Simulation summary

amorphous (HfO2)0.7(SrO)0.3; r2SCAN+rVV10 (remark: a learned potential made the glass; this method failed its lab check; its conductivities tend to be low); Allen-Feldman thermal conductivity (600 K): 0.816 W/(m K)